Calculations on a 2D sheet of monoclinic Ga2 Se1 Te1 in Cm (1 monolayer) with PBE+D3(BJ) yield a cleavage energy of 0.31 J/m².
With GGA-PBE, we obtain for an orthorhombic Ni1 Pt1 Si2(010) slab in Pmc2$_{1}$ (film 5.9 angstroms in thickness) a work function Φ of 4.74 eV.
With GGA-PBEsol, we obtain for orthorhombic Cs1 Cu2 O4 Rb1 in Amm2 (remark: without LO-TO splitting) a top zone-centre optical mode of 660 cm^-1.
Calculations on a hexagonal C2 Nb1 Ta1(11$\bar{2}$0) slab in P$\bar{6}$m2 (film 3.7 angstroms in thickness) with GGA-PBE yield a density of states N(E) averaged over approximately E$_{F}$ ± 0.2 eV of 0.302 states/eV per atom.
With PET-OMAD-S+D3(BJ) (machine-learned potential), we obtain for an orthorhombic Al3 As4 In2 P1(010) slab in Imm2 (film 6.2 angstroms in thickness) a surface energy per unit area of 1.00 J/m².
With optB86b-vdW, we obtain for Y2TaNbO8 in C2 (remark: doubtful: it includes the strain energy of another functional's geometry) an energy of mixing ΔE$_{mix}$ (reference states: YTaO$_{4}$ and YNbO$_{4}$, both in space group C2/c) of 0.304 meV/atom.
In the lab, bulk LiInS2 (orthorhombic, Pna21) shows a band gap of 3.57 eV. Calculations on a (11$\bar{2}$0)-oriented surface of rhombohedral lithium thioindate (LiInS$_{2}$) in R3m (film 5.6 angstroms in thickness) with HSE06@PBE yield a calculated smallest valence-to-conduction band gap at the same k-point of 3.292 eV.
Calculations on a neutral N self-interstitial in tetragonal Hf1 N2 Zr1 in P4/mmm (32 atoms per supercell, pure elements as reference) with PET-OMat-S (machine-learned potential) yield an E$_{form}$ of 2.84 eV.
With MACE-MPA-0 (machine-learned potential), we obtain for monoclinic Al1 B3 N2 P2 in Cm a volume of 10.4 Å³ per atom.
Calculations on a (001) thin film of Al12 Ta1 (around 8 angstroms thick, outermost aluminum swapped out for indium) with PW91 yield a calculated bandgap of 0.00 eV.
With RPBE, we obtain for the (001) surface of CoB in Pnma (3.9 Å film) a work function Φ of 4.86 eV.
With GGA-PBEsol, we obtain for a neutral Nb vacancy (site 2 of 2) in orthorhombic Nb2 O8 Ta1 V1 in Cmm2 (24 atoms per supercell, pure elements as reference) an E$_{form}$ of 3.20 eV.